Calculated properties

1. In4Ga3AlAs8 in P-4m2, -3% uniaxial strain along [110]: DFT-HSE06 calculated energy band gap 0.8 eV
2. CsNa2AgO2 in I4/mmm: DFT-PBEsol lowest zone-center optical phonon frequency (negative if imaginary) 45.18 cm⁻¹
3. CMgMoNb in P-3m1, No. 164: PBEsol+DMFT largest local d moment surviving at long times in the paramagnet 0.146 μ_B, largest instantaneous d-electron local moment 1.760 μ_B, quasiparticle mass enhancement factor m*/mb 1.114
4. CuIr10Pd in P-6m2, No. 187: MACE-MPA-0 (machine-learned potential) (remark: without LO-TO splitting) ω_max(Γ) 209 cm⁻¹
5. NO2 in P-1, No. 2, at 4.5 GPa: r2SCAN+D3(BJ) calculated energy band gap 2.4 eV
6. Be5Hg2S7 in I-4m2, No. 119: DFT-HSE06 calculated energy band gap 1.9 eV
7. Mg4CuO5 in Immm: DFT-r2SCAN length of lattice vector a 2.971 Å, b lattice parameter 4.199 Å, lattice constant c 14.84 Å, calculated density 4.319 g/cm^3, average nearest-neighbor distance ⟨dNN⟩ 2.089 Å
8. O6V2Zr in Cm, No. 8, spins parallel: DFT-PBEsol length of lattice vector a 9.650 Å, b lattice parameter 3.602 Å, lattice constant c 6.563 Å, calculated density 4.799 g/cm^3, average nearest-neighbor distance ⟨dNN⟩ 1.855 Å
9. CaGeO3 wollastonite, +2.4% biaxial strain in the (001) plane, other dimensions held: DFT-PBEsol electron band mass 0.44 mₑ
10. Br6CdSbTl in P312, No. 149: DFT-PBEsol stiffness matrix element C13 12.61 GPa, stiffness matrix element C33 15.10 GPa, stiffness matrix element C44 7.05 GPa, Poisson's ratio from the Hill-averaged bulk and shear moduli 0.350, longitudinal sound speed in the polycrystalline material 2.199 km s⁻¹, transverse sound velocity vt of the polycrystalline aggregate 1.056 km s⁻¹
11. Hf4ZnC3 in P63/mmc: DFT-r2SCAN calculated density 11.76 g/cm^3, average nearest-neighbor distance ⟨dNN⟩ 2.344 Å, length of lattice vector a 3.280 Å, lattice constant c 24.73 Å, average nearest-neighbor distance at the 12-coordinate Zn site 3.122 Å
12. D022 Al3V, +1.2% shear strain between [100] and [001]: optB88-vdW optical reflectivity at a wavelength of 589 nm 55.14 %, refractive index at a wavelength of 589 nm 5.253, k at 589 nm 2.782, refractive index at a wavelength of 193 nm 0.836, k at 193 nm 3.114